Crystal & Space group & System & Functional & Remark & Result \\
\hline
Ti3MoSi4C8 & R3m & - & optB88-vdW & - & DOS near E$_{F}$ (about ±0.4 eV) 0.244 states/eV per atom \\
TiTa$_{2}$GeC$_{4}$ & R3m, no. 160 & - & DFT-r2SCAN & - & atomic volume 10.8 A^3/atom \\
Ag$_{2}$CuAl$_{4}$ & R$\bar{3}$m, no. 166 & - & MACE-MPA-0 (machine-learned potential) & - & atomic volume 16.9 A^3/atom \\
cubic ScN & - & (001)-plane biaxial strain: -0.5% & TPSS & - & DOS near E$_{F}$ (about ±0.2 eV) 0.017 states/eV per atom \\
LiCu$_{2}$TaSeS$_{3}$ & Ima2, no. 46 & - & DFT-r2SCAN & doubtful & reciprocal of the direction-averaged inverse hole effective mass 0.936 m_e \\
In$_{4}$PbGe$_{3}$Te$_{4}$ & Pm, no. 6 & (001)-plane biaxial strain: +0.75% & BEEF-vdW & - & atomic volume 36.4 A^3/atom \\
MgTeMoO$_{6}$ & P2$_{1}$2$_{1}$2, no. 18 & (001)-plane biaxial strain: +1% & DD-r2SCANH & - & calculated VBM–CBM gap 4.90 eV \\
YRu$_{2}$GeP & I4mm, no. 107 & - & MACE-MPA-0 (machine-learned potential) & - & G$_{Hill}$ 64.34 GPa; Young's modulus E in the Hill approximation 167.6 GPa; C$_{11}$ 242.1 GPa; C$_{12}$ 90.11 GPa; C$_{13}$ 102.4 GPa; C$_{33}$ 203.3 GPa \\